With PBE, we obtain for InGaAlN3 [Cc, no. 9] (remark: doubtful: it includes the strain energy of another functional's geometry) an enthalpy of formation of -0.49 eV per atom.
Calculations on hexagonal antiperovskite SbBa3N with PBEsol yield an enthalpy of formation of -0.96 eV per atom.
With r²SCAN, we obtain for Ta2HfW2C5 [C2/m, no. 12] an enthalpy of formation of -0.47 eV per atom.
With PBE+U, we obtain for MgGd2Ni2 [P4/mbm] an enthalpy of formation of -0.33 eV per atom.
Calculations on CuBr2 [P2_1/c, no. 14] with LDA (remark: doubtful: it includes the strain energy of another functional's geometry) yield an enthalpy of formation of -0.47 eV per atom. In the lab, CuBr2 (C2/m) shows a formation enthalpy of -34 kcal/mol (298 K).
With r²SCAN, we obtain for Zr4Ni4GeSi3 [Pm, no. 6] (remark: doubtful: it includes the strain energy of another functional's geometry) an enthalpy of formation of -0.91 eV per atom.
With PBE, we obtain for YSc3Al3N7 [I4mm, no. 107] an enthalpy of formation of -1.45 eV per atom.
With r²SCAN, we obtain for Bi4S3Te3 [C2/m] (remark: doubtful: it includes the strain energy of another functional's geometry) an enthalpy of formation of -0.30 eV per atom.